Simulation summary

With r2SCAN, we obtain for Pb on Ge's site at the Lomer edge dislocation in Ge in Fd-3m (Burgers vector 1/2⟨110⟩, line along ⟨110⟩, glide plane (001), core structure: 5/7 ring, one defect per 16.1 Å of line) (remark: the crystal between the cell's cores is strongly sheared) a distance from Pb to its nearest atom (at the core, charge 0) of 2.74 Å, a Löwdin charge of Pb (at the core, charge 0) of 0.17 e, a distance of its best site from the core's centre (charge 0) of 2.8 Å and an excess Voronoi volume of its best site in the clean core (charge 0) of 22.3 %.
Calculations on an Al atom (bonded to H and 2 C, and to 2 Ru of the surface) of intact adsorbed AlHMe2 on Ru(0001)-(1×1)-H with H in all fcc hollows (surface coverage 0.99 nm⁻²) with RPBE ΔSCF on r2SCAN+rVV10 geometries (remark: its lab check passed, but had no case like this; its calibration, in a metal, may not carry over; a bond of the surface opens) yield a core-level Al 2p3/2 binding energy (from the Fermi level, calibrated to one measured line) of 72.51 eV.
With RPBE//rev-vdW-DF2, we obtain for the reaction H2* → 2 H* on Si-terminated MnP-type RhSi(011) (axes b < a < c) precovered with 8.8 Cl per nm² (surface cell area 1.58 nm²) (remark: it binds differently on the clean surface) an energy of the transition state less that on the clean surface, both relative to the gas of -0.10 eV.
With r2SCAN-D4/SMD//B3LYP-D4, we obtain for NH3-promoted hydrolytic cleavage of the Si–N bond of Si(OSiH3)(NH2)2-NHSiH3 (a cluster representing silicon oxynitride) in water (3 additional explicit water molecules, 1 M etchant, associative mechanism) (remark: this method missed its lab check) a Gibbs energy of the fourth intermediate relative to the separated reactants (adduct, 25 °C) of 29.9 kJ/mol, a Gibbs energy of the fifth intermediate relative to the separated reactants (adduct, 25 °C) of 11.6 kJ/mol, a Gibbs energy of the sixth transition state relative to the separated reactants (Si-N breaks, 25 °C) of 18.6 kJ/mol and a Gibbs energy of the product complex relative to the separated reactants (25 °C) of -44.1 kJ/mol.
Calculations on S diffusion along the Σ5 (210)[001] symmetric tilt grain boundary in fcc Rh with PBEsol (remark: the same calculation in r2SCAN missed its lab check) yield an activation energy including any defect formation (along [001]) of 1.17 eV, an activation energy including any defect formation (along [1-20]) of 1.59 eV, an activation energy in the easiest direction minus the bulk's of -1.33 eV and an activation energy in the easiest direction minus the bulk's, plus the segregation energy of -3.14 eV.
Calculations on the metal with the most spin at an O vacancy holding one H (charge 0; with one electron trapped on metals) in InGaZnO4 in the amorphous phase with HSE06 on r2SCAN geometries (remark: not checked against measurements; a learned potential made the glass; this method's Ga and In couplings were 30 to 70% too small in two measured radicals; the isotropic part lacks core polarization; such forms are almost never the stable ones; most sites may ionize in a larger cell; some sites aren't minima in HSE06; some sites have a separate and much higher structure than the next lower charge's) yield an isotropic ⁶⁹Ga hyperfine coupling (mean over 9 sites where that is Ga) of 2558 MHz, an isotropic ⁶⁹Ga hyperfine coupling (lowest of 9 sites where that is Ga) of 932 MHz, an isotropic ⁶⁹Ga hyperfine coupling (highest of 9 sites where that is Ga) of 3691 MHz and a scatter (1σ) of the isotropic ⁶⁹Ga hyperfine coupling (over 9 sites where that is Ga) of 848 MHz.
With rev-vdW-DF2, we obtain for a parallel bilayer of MgCl2 on PtSe2 midway between AbC AbC and AbC BcA stacking (sites lettered from the bottom, anions in capitals, strained to a common lattice) (remark: not checked against measurements; sensitive to the choice of valence shells) an energy relative to AbC AbC stacking of 10.95 meV per unit cell and an interlayer spacing between the facing atomic planes of 3.272 Å.
With r2SCAN, we obtain for Cl_C in 3C-SiC in F-43m (total magnetic moment 0 μB for q = +3 and 1 μB for q = +2) (remark: from an extrapolated curve; such barriers missed their lab check, and real ones can be far lower) a classical capture barrier from the configuration-coordinate curves (electron capture at charge +3) of 0.80 eV.